Simulation summary

compound	space group	method	result
Cd2ZnTe2Se	Cmc21	HSE06	theoretical energy gap 1.75 eV
monoclinic La3Ga2Si2	C2/m	r2SCAN	R at λ = 450 nm 49 %; R at λ = 550 nm 49 %; R at λ = 633 nm 50 %; R at λ = 650 nm 51 %
tetragonal Ti2RuGe2	P4/mbm	r2SCAN	ρλ product along the least favorable axis 32.7 ×10⁻¹⁶ Ω m²
monoclinic ordered NaI0.25Cl0.75	P2/c	r2SCAN+rVV10	shortest Na–Cl distance 2.73 Å; shortest Na–I distance 3.03 Å
tetragonal EuNi9In2	P4/mbm	r2SCAN	theoretical energy gap 0.00 eV
orthorhombic SrPd5Sn2	Immm	r2SCAN	shortest Pd–Sn distance 2.61 Å; shortest Sr–Pd distance 3.36 Å
orthorhombic LaNiPtAl5	Imm2	r2SCAN	bulk modulus B 105 GPa
rhombohedral Cs3PbU3Se8	R-3m	HSE06	theoretical direct gap E_g^dir 0.86 eV
rhombohedral BaSrMgRh	R3m	r2SCAN+rVV10	barium 5p occupation number per atom 6.0; normalized first moment of the occupied Ba 5p projected density of states about E_F -14.12 eV; rhodium 4d occupation number per atom 9.1; normalized first moment of the occupied Rh 4d projected density of states about E_F -1.76 eV
hexagonal Y3PtIn3Si2	P-62m	r2SCAN	shortest In–Si distance 2.77 Å; shortest Pt–In distance 2.80 Å; shortest Y–Pt distance 2.97 Å
tetragonal Rb4Np3S10	I4/mmm	r2SCAN+rVV10	net spin moment 0.29 μB per atom
hexagonal Au2Ga2Al	P63/mmc	r2SCAN	wavelength of the reflectance dip 610 nm; reflectivity at the dip 57 %